With r2SCAN meta-GGA, we obtain for Pb2TmSbO6 (R-3) (remark: without LO-TO splitting) a maximum zone-center phonon frequency (no LO-TO splitting) of 751 cm^-1. Calculations on LaV(PO4)2 (C2/m) with r²SCAN+U (remark: has imaginary modes; without LO-TO splitting) yield a maximum zone-center phonon frequency (no LO-TO splitting) of 1140 cm^-1. Calculations on Hf(SeO3)2 (P21/c) with r2SCAN meta-GGA (remark: without LO-TO splitting) yield a maximum zone-center phonon frequency (no LO-TO splitting) of 936 cm^-1. With r2SCAN meta-GGA, we obtain for InGaTeO6 (P-31c) (remark: without LO-TO splitting) a maximum zone-center phonon frequency (no LO-TO splitting) of 748 cm^-1. With r²SCAN+rVV10, we obtain for CsSnSe3 (P-1) (remark: without LO-TO splitting) a maximum zone-center phonon frequency (no LO-TO splitting) of 252 cm^-1. With r2SCAN meta-GGA, we obtain for Ag3Cr2O8 (Cmce) (remark: has imaginary modes; without LO-TO splitting) a maximum zone-center phonon frequency (no LO-TO splitting) of 862 cm^-1. Calculations on barium nickel tin oxide (BaNi2Sn2O7) (I4/mmm) with r²SCAN+U (remark: without LO-TO splitting) yield a maximum zone-center phonon frequency (no LO-TO splitting) of 732 cm^-1. Calculations on KIn3Cr2O8(OH)6 (R-3m) with r2SCAN meta-GGA (remark: without LO-TO splitting) yield a maximum zone-center phonon frequency (no LO-TO splitting) of 3608 cm^-1. With r2SCAN meta-GGA, we obtain for dolomite-type SrSn(BO3)2 (remark: without LO-TO splitting) a maximum zone-center phonon frequency (no LO-TO splitting) of 1241 cm^-1. Calculations on Na2Ni(SO4)2·4H2O (P21/c) with r²SCAN+U (remark: without LO-TO splitting) yield a maximum zone-center phonon frequency (no LO-TO splitting) of 3546 cm^-1. Calculations on PuH2CP2O6 (C2/m) with r2SCAN meta-GGA (remark: without LO-TO splitting) yield a maximum zone-center phonon frequency (no LO-TO splitting) of 3082 cm^-1. Calculations on Sr(AsF6)2 (I-42d) with r2SCAN meta-GGA (remark: without LO-TO splitting) yield a maximum zone-center phonon frequency (no LO-TO splitting) of 753 cm^-1. Calculations on TaNb3(PO4)6 (R3) with PBEsol+U (remark: has imaginary modes; without LO-TO splitting) yield a maximum zone-center phonon frequency (no LO-TO splitting) of 1223 cm^-1. With r2SCAN meta-GGA, we obtain for lead titanium oxide (Pb3TiO6) (Cmc21) (remark: has imaginary modes; without LO-TO splitting) a maximum zone-center phonon frequency (no LO-TO splitting) of 798 cm^-1. With r²SCAN+U, we obtain for wolframite-type FeVO4 (P2/c) (remark: without LO-TO splitting) a maximum zone-center phonon frequency (no LO-TO splitting) of 815 cm^-1. With r2SCAN meta-GGA, we obtain for thiospinel CuTi2S4 (remark: without LO-TO splitting) a maximum zone-center phonon frequency (no LO-TO splitting) of 404 cm^-1. With r2SCAN meta-GGA, we obtain for gadolinium sulfide (GdS2) (P21/c) (remark: without LO-TO splitting) a maximum zone-center phonon frequency (no LO-TO splitting) of 402 cm^-1. Calculations on CaInMo2O8 (I-4) with r²SCAN+U (remark: without LO-TO splitting) yield a maximum zone-center phonon frequency (no LO-TO splitting) of 871 cm^-1. With r2SCAN meta-GGA, we obtain for magnesium copper zinc phosphide (Mg3Cu2Zn2P4) (P-3m1) (remark: without LO-TO splitting) a maximum zone-center phonon frequency (no LO-TO splitting) of 324 cm^-1. With r²SCAN+U, we obtain for Ba2Mn(OH)6 (P21/c) (remark: without LO-TO splitting) a maximum zone-center phonon frequency (no LO-TO splitting) of 3715 cm^-1. With r²SCAN+rVV10, we obtain for AgPbOBr (P4/nmm) (remark: has imaginary modes; without LO-TO splitting) a maximum zone-center phonon frequency (no LO-TO splitting) of 491 cm^-1. With r2SCAN meta-GGA, we obtain for calcium aluminum tungsten oxide (Ca4Al6WO16) (I-43m) (remark: has imaginary modes; without LO-TO splitting) a maximum zone-center phonon frequency (no LO-TO splitting) of 993 cm^-1. Calculations on Cd2TeS (P-4m2) with r²SCAN+rVV10 (remark: without LO-TO splitting) yield a maximum zone-center phonon frequency (no LO-TO splitting) of 240 cm^-1. Calculations on AgTaO2F2 (P21/m) with r2SCAN meta-GGA (remark: without LO-TO splitting) yield a maximum zone-center phonon frequency (no LO-TO splitting) of 900 cm^-1.